DFT results

Crystal	Space group	System	Method	Remark	Result
low quartz (silicon dioxide)	-	Ga-Sn pair (Ga_Si–Sn_Si), charge 0, spin 1/2, about C1 symmetry, nucleus: O with 1 Si at 1.60 Å and 1 Ga at 1.78 Å, 2.68 Å from the atom with the most spin	hybrid DFT (HSE06)	-	¹⁷O hyperfine coupling (Axx + Ayy + Azz)/3 -11.1 MHz; electron–nuclear dipolar coupling constant T for ¹⁷O (A∥ = A_iso + 2T) -11.4 MHz; ¹⁷O quadrupolar coupling constant CQ -4.55 MHz; η 0.21; integrated spin magnetization in the atom's Voronoi volume 0.063 electrons; Ns↑ − Ns↓ in the atom's PAW sphere 0.002 electrons
decomposition of N2H4* to NH2NH* + H* on the (321) surface of molybdenum precovered with ethylbenzene at 1.2 molecules per square nanometer	-	1.67 nm² cell, PhEt: ethylbenzene	rev-vdW-DF2	this method missed its lab check on clean surfaces' barriers	energy barrier for the surface reaction from the adsorbed initial state 0.52 eV; Ea of the reverse step, with the products adsorbed apart as the reference 1.76 eV
rutile titania	-	Ir-for-Ti substitution (Ir_Ti), charge +1, spin 1, about D2h symmetry, nucleus: O with 1 Ir at 1.97 Å and 2 Ti at 1.97 to 1.99 Å, 1.97 Å from the atom with the most spin, mean of 4 alike	hybrid DFT (HSE06)	-	PAW-sphere p spin population of the atom 0.068 electrons
4H-SiC	P63mc	Si on C's site next to interstitial F, 4H polytype, charge 0, spin 1/2, on the hexagonal site of C, about Cs symmetry, nucleus: Si with 4 C at 1.88 to 1.89 Å, 4.84 Å from the atom with the most spin	hybrid DFT (HSE06)	this charge is never the stable one; the isotropic part lacks core polarization	A_iso(²⁹Si) -14.6 MHz; anisotropic HF interaction constant b for ²⁹Si (defined by A∥ = a + 2b) -2.93 MHz